At the harmonic transition-state theory on r2SCAN+rVV10//rev-vdW-DF2 level, the bond scission of adsorbed SiCH3 that gives CH3* and Si* on copper (111) (remark: the same calculation in rev-vdW-DF2 missed its lab check on barriers) shows a base-10 logarithm of the forward reaction rate constant in s⁻¹ at 200 °C of -4.3, a base-10 logarithm of the forward reaction rate constant in s⁻¹ at 300 °C of -1.3, a base-10 logarithm of the forward reaction rate constant in s⁻¹ at 400 °C of 0.8 and a log10 of the reverse reaction rate per site in s⁻¹ at unit coverages and 300 °C of 8.4.
According to harmonic transition-state theory on rev-vdW-DF2, IrF* + H* → Ir* + HF* on Ir(211) (remark: this method missed its lab check on barriers; the saddle is only one stage's, and another may be higher; DFT didn't follow the whole path) has a log10 of the forward rate constant in s⁻¹ at 200 °C, per site at unit coverages of -0.6, a log10 of the forward rate constant in s⁻¹ at 300 °C, per site at unit coverages of 1.7, a log10 of the forward rate constant in s⁻¹ at 400 °C, per site at unit coverages of 3.3 and a log10 of the reverse reaction rate per site in s⁻¹ at unit coverages and 300 °C of 12.3.
At the harmonic transition-state theory on r2SCAN+rVV10//rev-vdW-DF2 level, the reaction Ru(C2H5)Cp(CO)2* + H* → RuCp(CO)2* + C2H6* on Ru(0001) precovered with 7.5 H per nm² (1.59 nm² cell) (remark: the same calculation in rev-vdW-DF2 missed its lab check on clean surfaces' barriers; the path may rise further; only an estimate, as no saddle converged; may be too fast, as any rise to the separated fragments isn't counted) shows a log10 of the forward rate constant in s⁻¹ at 200 °C, per site at unit coverages of 0.7, a log10 of the forward rate constant in s⁻¹ at 300 °C, per site at unit coverages of 3.0 and a log10 of the forward rate constant in s⁻¹ at 400 °C, per site at unit coverages of 4.6.
According to harmonic transition-state theory on rev-vdW-DF2, the reaction Ti(CH3)2Cp2* → Ti(cyclo[CCHCHCHCH])(CH3)2(Cp)* + H* on Si-terminated TiSi(210) (axes b < c < a) (remark: this method missed its lab check on barriers) has a base-10 logarithm of the forward reaction rate constant in s⁻¹ at 200 °C of 1.5, a base-10 logarithm of the forward reaction rate constant in s⁻¹ at 300 °C of 3.5, a base-10 logarithm of the forward reaction rate constant in s⁻¹ at 400 °C of 4.9, a log10 of the reverse reaction rate per site in s⁻¹ at unit coverages and 300 °C of -1.6 and a log10 γ at 300 °C, γ = reaction probability per gas-surface collision of -5.2.